* Al1 As2 Nb5 in I4/mcm: r2SCAN single-crystal elastic constant C11 353 GPa, single-crystal elastic constant C12 122 GPa, single-crystal elastic constant C13 113 GPa, single-crystal elastic constant C33 287 GPa, single-crystal elastic constant C44 92.1 GPa, single-crystal elastic constant C66 119 GPa
* Rb3KPo2 in P-4m2: HSE06 computed E_gap 2.2 eV
* Fe2 W1 in Fd-3m: r2SCAN average volume per atom 13 Å^3/atom
* C16H14O2S in P-1: HSE06 computed minimum vertical gap between the valence and conduction bands 2.37 eV, computed Eg (with SOC) 2.37 eV
* Ga1 Hf1 Ir1 Ru1 in F-43m: r2SCAN L* (CIELAB colour) 77, redness (a*) -2, b* coordinate in CIELAB colour space 11, CIELAB chroma C* 11
* Rb2AlBS4 in Fddd: r2SCAN+rVV10 formation energy -1.2 eV/atom
* F3 O3 V2 in P1: r2SCAN+U shifted to the HSE06 gap n(589 nm) at 54° from the a axis 2.07, n (λ = 589 nm, E at 18° to b) 2.20, refractive index at 589 nm at 26° to the c axis 2.38
* Zn2Sn2AsP3 in C2: r2SCAN shifted to the HSE06 gap computed absorption edge offset above Eg 0.07 eV, lowest photon energy with direct absorption coefficient α_dir ≥ 10 μm⁻¹ 2.40 eV, linear absorption coefficient (direct transitions, 589 nm) 5.5 per μm, ideal PCE at 0.5 μm absorber thickness (direct transitions only) 30.0 %
* Ca3 Mg7 Rh4 in C2/m: r2SCAN average QTAIM atomic volume of Ca 14.8 Å3, average QTAIM atomic volume of Mg 9.0 Å3, average QTAIM atomic volume of Rh 46.1 Å3
* Li2 Mg2 Na1 O6 Sb1 in C2/m: HSE06 computed minimum vertical gap between the valence and conduction bands 5.65 eV, computed Eg (with SOC) 5.49 eV, computed direct band gap with SOC 5.64 eV
* Cs2 Np1 O12 Ta3 in R-3m: r2SCAN r²SCAN energy gap without spin-orbit interaction 0.89 eV
* diindium tritelluride (In2Te3) in C2/m: r2SCAN+rVV10 ε2^inter(3 eV) 16, ε2^inter(5 eV) 9.3
* Be2 Ce1 Cl8 Rb1 in R-3: r2SCAN+U shifted to the HSE06 gap n(0) 1.63, high-frequency relative permittivity 2.65, real part of the complex refractive index at 589 nm 1.64, zero-frequency electronic birefringence Δn(0) 0.008, birefringence Δn at 589 nm 0.008, Abbe value 61
* Au2 Mg8 Ni1 in C2/m: r2SCAN shortest Mg–Ni distance 2.59 Å, shortest Mg–Au distance 2.74 Å
* Mg5HfIn6 in Immm: r2SCAN shortest Hf–In distance 3.10 Å, shortest Mg–In distance 3.11 Å, shortest Mg–Mg bond length 3.14 Å
* Pd1 Pt1 Ti2 in P4/mmm: r2SCAN R at λ = 450 nm 48 %, R at λ = 550 nm 52 %, R at λ = 633 nm 60 %, R at λ = 650 nm 61 %
* Hf3 Mg1 N6 Zr2 in C2/m: r2SCAN volume-specific absorption cross-section σ_abs/V of a small sphere in H₂O (400–700 nm) 46 μm²/μm³, volume-specific absorption cross-section σ_abs/V of a small sphere in H₂O (700–1350 nm) 3.8 μm²/μm³
* K1 Se4 Sr1 V1 in P2_1/m: r2SCAN+rVV10 formation energy -1.4 eV/atom
* Cl5 Fe1 Pb1 in C2/c: r2SCAN+U+rVV10 shifted to the HSE06 gap refractive index at 589 nm for light polarized along b 2.00, refractive index at 589 nm at 6° to the c axis 2.11, n(589 nm) nearly ⊥ bc 2.15
* Ca2LaGe4 in Immm: r2SCAN magnitude of the La quadrupole coupling constant 33.9 MHz, highest nuclear quadrupole resonance frequency of lanthanum 7.25 MHz
* Rh2NbGa in P4/mmm: r2SCAN shear modulus of elasticity 104 GPa, modulus of elasticity 272 GPa, Poisson's ratio 0.30, density ρ 10.5 g/cm3, bulk modulus under hydrostatic loading 230 GPa, elastic anisotropy index Aᵁ 0.23
* O8 Os1 Rb1 V2 in C2/m: r2SCAN shortest V–O distance 1.61 Å, shortest Os–O distance 1.91 Å, shortest Rb–O distance 2.99 Å
* Ca3 O1 Si1 in Pm-3m: r2SCAN shifted to the HSE06 gap n(0) 3.81, high-frequency relative permittivity 14.5, real part of the complex refractive index at 589 nm 3.21, lowest photon energy with direct absorption coefficient α_dir ≥ 1 μm⁻¹ 0.46 eV, computed absorption edge offset above Eg 0.00 eV, lowest photon energy with direct absorption coefficient α_dir ≥ 10 μm⁻¹ 1.11 eV
* erbium orthoborate (ErBO3) in C2/c: r2SCAN VB1–VB2 splitting 0.00 eV
* Sr5MnFe4O10 in Fmmm: r2SCAN+U shifted to the HSE06 gap n(0) 2.24, high-frequency relative permittivity 5.01, real part of the complex refractive index at 589 nm 2.22, zero-frequency electronic birefringence Δn(0) 0.299, birefringence Δn at 589 nm 0.246, lowest photon energy with direct absorption coefficient α_dir ≥ 1 μm⁻¹ 1.66 eV
* In1 Sr1 Zn1 in C2/m: r2SCAN reflection dip wavelength λ_dip 450 nm, dip reflectance 52 %
* Ce3 N6 Th1 U2 in C2/m: r2SCAN Fermi-level DOS including spin-orbit effects 0.73 per eV per atom
* Ac1 O6 Rh1 Ru1 in P312: r2SCAN Rh 4d orbital occupancy per atom 7.0, occupied Rh 4d band center relative to the Fermi level -3.34 eV, Ac 6d orbital occupancy per atom 0.9, occupied Ac 6d band center relative to the Fermi level -4.27 eV, Ac 5f orbital occupancy per atom 0.4, occupied Ac 5f band center relative to the Fermi level -3.62 eV
* Na3 Pu1 S8 Sc3 in R-3m: r2SCAN principal component of the electric field gradient at the sodium site -0.27 ×10²¹ V/m², ηQ(Na) 0.37, magnitude of the Na quadrupole coupling constant 0.686 MHz, highest nuclear quadrupole resonance frequency of sodium 0.351 MHz, principal component of the electric field gradient at the scandium site 0.72 ×10²¹ V/m², ηQ(Sc) 0.04
* Ca1 Ge2 O10 Sr1 Ti2 in P2_1: r2SCAN shifted to the HSE06 gap index of refraction for 589 nm light polarized perpendicular to the bc-plane 1.96, refractive index at 589 nm for light polarized along b 1.97, refractive index along the c axis at 589 nm 2.13
* Co1 Ir1 V1 in P6_3/mmc: r2SCAN volume-specific absorption cross-section σ_abs/V of a small sphere in H₂O (400–700 nm) 5.9 μm²/μm³, volume-specific absorption cross-section σ_abs/V of a small sphere in H₂O (700–1350 nm) 2.1 μm²/μm³
* Al8 Cr4 Sm1 in I4/mmm: r2SCAN mean net atomic charge of Sm from Bader analysis 1.40 e, mean net atomic charge of Cr from Bader analysis -0.46 e, mean net atomic charge of Al from Bader analysis 0.05 e